{"compound": "rhenium impurity at the (10-12)[1-210] symmetric tilt boundary in hexagonal close-packed ruthenium", "system": "lowest-energy site, one solute atom per 0.69 nm²", "method": "r2SCAN", "nearest Ru neighbour distance from the Re solute [angstrom]": 2.60, "Re solute charge from Bader analysis [e]": 0.34, "Re solute Voronoi volume [Å3]": 13.6}